First-principles data

| Crystal | Symmetry | System | Method | Remark | Result |
|---|---|---|---|---|---|
| titanium oxide TiO₂ | P6₂22 | ε_biax = -4.5% in the (112̄0) plane | GGA-PBEsol | - | strain energy 21.14 meV atom⁻¹; mean in-plane stress (negative in compression) -3.554 GPa |
| AlGaP2 | P3m1 | +1% biaxial strain in the (0001) plane | GFN1-xTB (tight binding) | - | strain energy 2.117 meV atom⁻¹; mean in-plane stress (negative in compression) 1.519 GPa |
| MgTiGeO₅ | Amm2 | ε_biax = +1.5% in the (100) plane | PET-OMat-S (machine-learned potential) | - | strain energy 5.008 meV atom⁻¹; mean in-plane stress (negative in compression) 4.652 GPa |
| alpha-quartz GeO2 | P3221 | +1.2% biaxial strain in the (0001) plane | GGA-PBE | - | strain energy 0.629 meV atom⁻¹; mean in-plane stress (negative in compression) 0.783 GPa |
| WSTe | - | sheet, +1% equibiaxial in-plane strain | PET-MAD-S 1.6+D3(BJ) (machine-learned potential) | - | strain energy 2.937 meV atom⁻¹; average in-plane stress (tensile positive) 1.407 N/m |
| Th-Co-Ga compound ThCoGa₄ | Cmcm | -4.5% [001] uniaxial strain | r2SCAN meta-GGA | - | strain energy 14.86 meV atom⁻¹; uniaxial stress σ (positive in tension) -6.205 GPa |
| GeSi₂O₆ | C2 | +1.2% [001] uniaxial strain | PET-OMAD-S (machine-learned potential) | - | strain energy 0.543 meV atom⁻¹; uniaxial stress σ (positive in tension) 1.075 GPa |
| indium aluminum gallium nitride In₂AlGaN₄ | Cm | (100) plane strained biaxially by +1%, remaining dimensions unchanged | PET-OMat-S (machine-learned potential) | - | strain energy 2.912 meV atom⁻¹; mean in-plane stress (negative in compression) 3.387 GPa |
| Pb₇S₆Se | C2/m | +2% [001] uniaxial strain | CHGNet 0.3.0 (machine-learned potential) | - | strain energy 0.535 meV atom⁻¹; uniaxial stress σ (positive in tension) 0.331 GPa |
| indium gallium aluminum antimonide InGaAl₂Sb₄ | P3m1 | ε_biax = -1% in the (0001) plane | PET-MAD-S 1.6 (machine-learned potential) | - | strain energy 2.107 meV atom⁻¹; mean in-plane stress (negative in compression) -1.109 GPa |
| indium gallium antimonide InGaSb₂ | P3m1 | +1.5% [112̄0]/[11̄00] shear strain | PET-MAD-S 1.6 (machine-learned potential) | - | strain energy 0.551 meV atom⁻¹; shear stress component 0.372 GPa |
| Ga5AlN6 | P31m | +2% uniaxial strain along [11-20], other dimensions held | GFN1-xTB (tight binding) | - | strain energy 2.759 meV atom⁻¹; uniaxial stress σ (positive in tension) 3.362 GPa |
| Ag₂Li₂Ta₃NbO₁₂ | R3 | ε_biax = -1.6% in the (0001) plane | PET-OMat-S (machine-learned potential) | - | strain energy 3.947 meV atom⁻¹; mean in-plane stress (negative in compression) -3.382 GPa |
| sodium iron arsenide NaFeAs | P4/nmm | ε_biax = -1% in the (001) plane | PET-OMat-S (machine-learned potential) | - | strain energy 0.858 meV atom⁻¹; mean in-plane stress (negative in compression) -0.767 GPa |
| gallium aluminum arsenide Ga₂AlAs₃ | P3m1 | +2% [112̄0] uniaxial strain, lateral dimensions fixed | GFN1-xTB (tight binding) | - | strain energy 2.638 meV atom⁻¹; uniaxial stress σ (positive in tension) 1.799 GPa |
| titanium chromium nitride Ti₂CrN₃ | Immm | (001) plane strained biaxially by +1.6%, remaining dimensions unchanged | GGA-PBEsol | doubtful | strain energy 8.795 meV atom⁻¹ |
| NaGa4 | I4/mmm | -3.6% biaxial strain in the (001) plane, other dimensions held | MACE-MPA-0 (machine-learned potential) | - | strain energy 12.98 meV atom⁻¹; mean in-plane stress (negative in compression) -3.070 GPa |
| Al₄SbPAs₂ | Pm | ε_biax = -3% in the (001) plane | r2SCAN meta-GGA | - | strain energy 23.01 meV atom⁻¹; mean in-plane stress (negative in compression) -5.372 GPa |
| B1 LiCl | - | +0.8% [001] uniaxial strain | GGA-PBE | - | strain energy 0.131 meV atom⁻¹; uniaxial stress σ (positive in tension) 0.306 GPa |
| GeSiO4 | C2 | -3% biaxial strain in the (001) plane | GGA-PBEsol | - | strain energy 5.922 meV atom⁻¹; mean in-plane stress (negative in compression) -2.119 GPa |
| α-GeTe | R3m | -2.4% biaxial strain in the (10-10) plane, other dimensions held | GGA-PBEsol | doubtful | strain energy 12.23 meV atom⁻¹ |
| indium gallium aluminum oxide In₂GaAlO₆ | P6̄m2 | ε_biax = -1% in the (0001) plane | GGA-PBEsol | - | strain energy 2.167 meV atom⁻¹; mean in-plane stress (negative in compression) -3.142 GPa |
| ZnSnO3 | R3c | -2.4% biaxial strain in the (0001) plane | rigid-ion Morse (force field) | - | strain energy 13.85 meV atom⁻¹; mean in-plane stress (negative in compression) -8.631 GPa |
| alpha-quartz SiO₂ | - | -1% [0001] uniaxial strain | GGA-PBEsol | - | strain energy 0.503 meV atom⁻¹; uniaxial stress σ (positive in tension) -0.912 GPa |
| strontium lead titanium oxide SrPbTi₂O₆ | Pmm2 | ε_biax = -0.75% in the (010) plane | CHGNet 0.3.0 (machine-learned potential) | - | strain energy 0.663 meV atom⁻¹; mean in-plane stress (negative in compression) -1.100 GPa |
| magnesium zinc oxide MgZn₄O₅ | I4̄m2 | -0.75% [001] uniaxial strain | GGA-PBEsol | - | strain energy 0.156 meV atom⁻¹ |
| cesium copper scandium chloride Cs₂CuScCl₆ | P3̄m1 | ε_biax = -1% in the (112̄0) plane | GGA-PBEsol | - | strain energy 1.008 meV atom⁻¹; mean in-plane stress (negative in compression) -0.435 GPa |
| In4TeSeS2 | P3m1 | +3% biaxial strain in the (0001) plane | MACE-MPA-0+D3(BJ) (machine-learned potential) | - | strain energy 11.68 meV atom⁻¹; mean in-plane stress (negative in compression) 1.970 GPa |
| GeBi4Te7 | P-3m1 | -0.5% uniaxial strain along [0001] | rev-vdW-DF2 | - | strain energy 0.131 meV atom⁻¹; uniaxial stress σ (positive in tension) -0.147 GPa |
| sodium tin arsenide NaSn₂As₂ | R3̄m | +2.4% [11̄00] uniaxial strain | PET-OMAD-S (machine-learned potential) | - | strain energy 2.591 meV atom⁻¹; uniaxial stress σ (positive in tension) 1.315 GPa |
| Co-Cu compound Co₅Cu₃ | Fmm2 | (010) plane strained biaxially by -1.5%, remaining dimensions unchanged | SevenNet-0 (machine-learned potential) | - | strain energy 5.713 meV atom⁻¹; mean in-plane stress (negative in compression) -5.603 GPa |
| Ru₂GeSi | P2₁ | +1.6% [001] uniaxial strain | GGA-PBEsol | - | strain energy 1.718 meV atom⁻¹; uniaxial stress σ (positive in tension) 2.576 GPa |